Computed values

compound & symmetry & system & theory & result \\
\hline
Ba2La4FeCo & R3m & 1 + 1 superlattice & WC & calculated band gap 0.00 eV \\
PdAuSn8 & C222, #21 & (1+1) SL & PET-MAD-S 1.6 (machine-learned potential) & Debye temperature from elastic wave velocities 172.5 K \\
TaTiCo6 & I4mm, #107 & (1+1) SL & LDA & total magnetic moment per atom 0.10 μB/atom \\
Ga2Te3 & I41md, #109 & - & WC & mean atomic volume 34.5 Å³ per atom \\
Ge2HfZrO6 & Pc, #7 & (2+2) SL & SevenNet-l3i5 (machine-learned potential) & polycrystalline shear modulus in the Voigt-Reuss-Hill approximation 35.71 GPa; polycrystalline Young's modulus (Hill) 96.07 GPa; VRH Poisson's ratio 0.345; longitudinal wave velocity of the polycrystalline aggregate 5.133 km s⁻¹; transverse wave speed cT in a polycrystalline solid 2.495 km s⁻¹; Debye temperature from elastic wave velocities 340.0 K \\
MnFe2 & Fmmm, #69 & - & PBEsol & total magnetic moment per atom 1.65 μB/atom \\
Zr2CuAsP & P3m1, #156 & (4+4) SL & r2SCAN & density of electronic states g(E) within roughly 0.4 eV on either side of the Fermi level 0.440 states/eV per atom \\
GdScCu4 & Pmma & 1 + 1 superlattice & PET-OMat-S (machine-learned potential) & compression modulus 86 GPa \\
BaPtGaSnGe & Amm2, #38 & (2+2) SL & HSE06 & enthalpy of formation -0.73 eV per atom \\
U2SbAsSe2 & P21/m, #11 & (2+2) SL & r2SCAN & total magnetic moment per atom 0.91 μB/atom \\
FeRuP2 & Imm2 & - & PBEsol+DMFT & max. long-lived d moment (PM state) 0.313 μ_B; max. d-shell μ_inst 1.728 μ_B; quasi-particle mass in units of the bare band mass 1.377 \\
MgIrRuCoC & Pmmm, #47 & (3+3) SL & PBEsol & density of electronic states g(E) within roughly 0.4 eV on either side of the Fermi level 0.817 states/eV per atom \\
CoMoAs2 & P63/mmc, #194 & - & HSE06 & density of electronic states g(E) within roughly 0.4 eV on either side of the Fermi level 0.352 states/eV per atom \\
W4Co & I4/m & - & PBEsol & enthalpy of formation 0.20 eV per atom \\
YLuGe2 & Pbcm, #57 & (2+2) SL & SevenNet-0 (machine-learned potential) & mean atomic volume 22.2 Å³ per atom \\
Hf4ZrTiN2 & Cmmm & 1 + 1 superlattice & LDA & density of electronic states g(E) within roughly 0.4 eV on either side of the Fermi level 0.586 states/eV per atom \\